Calculations on RbMgI3 (space group Pnma) (at 300 K) with r2SCAN+rVV10 yield a frequency below which heat is carried in 100 nm grains (50%) of 33 cm-1 and a frequency below which heat is carried in 100 nm grains (90%) of 79 cm-1.
Calculations on RbGd₂CuSe₄ (space group #63) (for T = 300 K) with r2SCAN+rVV10 yield a frequency below which heat is carried in 100 nm grains (50%) of 45 cm-1 and a frequency below which heat is carried in 100 nm grains (90%) of 96 cm-1.